Simulation summary

Calculations on K migration by the vacancy mechanism in TaC in Fm-3m (on Ta's site, paired with a vacancy of Ta) with PBEsol on r2SCAN geometries (remark: not checked against measurements) yield a solute-vacancy binding energy (positive if they attract) of -0.13 eV. Calculations on vacancy-mediated migration of lithium in hexagonal niobium(III) nitride (NbN) in P-6m2 (occupying the Nb lattice site, associated with a missing Nb atom) with PBEsol on r2SCAN geometries (remark: not checked against measurements) yield a solute-vacancy binding energy (positive if they attract) of 0.50 eV.